DFT results

## Ba2AuAs [Fm-3m]
HISS+SOC results
calculated E_g (direct): 1.304 eV

## Sc2NbAlC [P4/mmm]
MS1 results
formation enthalpy: -0.45 eV per atom